First-principles data

r2SCAN meta-GGA gives Ba3SiO (Imma) (remark: doubtful: the gap is so narrow that the bands may be inverted) a hole mass (harmonic mean over directions) of 0.206 m_e. EAM (force field) gives TiCo₂Pt intermetallic (P4/mmm, No. 123) ((001) plane strained biaxially by -2.25%) (remark: doubtful: it relaxed to a cell whose proportions differ from the given one's by over 8%; without LO-TO splitting) a highest zone-center phonon of 306 cm-1.